Au incorporated on the Al sublattice in luzonite Ga₃AlAs₄ (chemically ordered alloy) was studied in DD-RSH-CAM, where its distance between Au and its nearest neighbor As in the 0 charge state equals 2.50 Å, its displacement of Au from the lattice site in charge state 0 equals 0.02 Å, its distance between Au and its nearest neighbor As in the -2 charge state equals 2.50 Å and its displacement of Au from the lattice site in charge state -2 equals 0.01 Å.